{"formula": "ZrNbMoIr", "sg": "F-43m", "xc": "MACE-MPA-0 (machine-learned potential)", "mean atomic volume [Å³/atom]": 17.2}